Calculated properties

[DFT (PBEsol)] Hg₃SeTe₂ (P3m1) (remark: doubtful): C44 = 12.04 GPa, Hill-averaged Poisson ratio = 0.369, polycrystalline longitudinal sound velocity = 2.776 km s⁻¹, transverse wave speed c_T in a polycrystalline solid = 1.264 km s⁻¹, Debye temperature from elastic constants = 132.8 K
[SevenNet-l3i5 (machine-learned potential)] Ba₂SrNb₃O₉ (P-3m1): C44 = 91.11 GPa, Hill-averaged Poisson ratio = 0.307, polycrystalline longitudinal sound velocity = 6.599 km s⁻¹, transverse wave speed c_T in a polycrystalline solid = 3.481 km s⁻¹, Debye temperature from elastic constants = 479.3 K